Calculations on C10H6O4 (Fdd2) with HSE06 yield a calculated Eg of 2.89 eV.

Calculations on CoGaRhO4 (P4122) with r2SCAN+U yield a calculated Eg of 1.52 eV.

Calculations on CN3O6Rb (No. 14) with HSE06 yield a calculated Eg of 3.63 eV.

With r2SCAN+U, we obtain for silver cobalt oxide (AgCoO3) (No. 2) a calculated Eg of 0.27 eV.

With HSE06, we obtain for yttrium manganese sulfide (Y2MnS4) (No. 36) a calculated Eg of 2.07 eV.

Calculations on potassium scandium technetium oxide (K3Sc3TcO8) (No. 166) with HSE06 yield a calculated Eg of 3.36 eV.

With HSE06, we obtain for LiMg2ReH6 (R-3m) a calculated Eg of 3.07 eV.

Calculations on Zr3(AsO4)4(O2)2 (P-1) with HSE06 yield a calculated Eg of 3.15 eV.

Calculations on Rb5AuO2 (Cmcm) with r2SCAN+rVV10 yield a calculated Eg of 0.83 eV.

With r2SCAN, we obtain for potassium sodium copper selenide (KNaCu2Se2) (No. 164) a calculated Eg of 0.55 eV.

Calculations on Ba2LaAg2TaO8 (P4/mmm) with HSE06 yield a calculated Eg of 0.00 eV.

With r2SCAN+rVV10, we obtain for calcium gold antimonide (CaAuSb) (No. 160) a calculated Eg of 0.00 eV.

Calculations on ClKO2Se (No. 11) with HSE06 yield a calculated Eg of 2.97 eV.

With HSE06, we obtain for potassium sodium vanadium chloride (K3Na3VCl8) (No. 166) a calculated Eg of 4.16 eV.

With r2SCAN, we obtain for lanthanum silver sulfide (LaAg3S3) (No. 148) a calculated Eg of 1.66 eV.

Calculations on Pd9Pt2Au intermetallic (No. 123) with r2SCAN yield a calculated Eg of 0.00 eV.

With HSE06, we obtain for C16H20N2O (C2) a calculated Eg of 4.50 eV.

Calculations on C2S (Ca2SiO4) (No. 11) with HSE06 yield a calculated Eg of 5.99 eV.

Calculations on FePd12Ga3 intermetallic (No. 123) with r2SCAN yield a calculated Eg of 0.00 eV.

With HSE06, we obtain for CsRbSiTeSeS (C2/m) a calculated Eg of 2.93 eV.

Calculations on praseodymium orthotantalate (PrTaO4) (No. 14) with HSE06 (remark: 4f levels left out) yield a calculated Eg of 5.18 eV.

Calculations on thallium rhodium uranium sulfide (TlRhUS3) (No. 63) with r2SCAN yield a calculated Eg of 0.00 eV.

Calculations on ScHBrCl (P-6m2) with HSE06 yield a calculated Eg of 3.66 eV.

With HSE06, we obtain for KCuPuTe3 (Cmcm) (remark: HSE06 closes the semilocal gap, though in our runs on magnetic salts it nearly always widened so narrow a gap, so its electrons may have settled in another state) a calculated Eg of 0.00 eV.